Simulation summary

[PBEsol] monoclinic V2W5(001) surface (C2/m), slab thickness = 13.7 Å: work function = 4.01 eV
[PBEsol] BaSr2RhO5 (Immm), (010) surface, 5.9 Å film: work function = 3.55 eV
[rMS-RPBEl] CuTa2O6 (P-1), (001) surface, 17.8 Å film (remark: not the ground state): electron affinity = 3.83 eV
[TM] rhombohedral Al2As5BIn2(11-20) surface (R3m), slab thickness = 8.0 Å: calculated band gap = 1.03 eV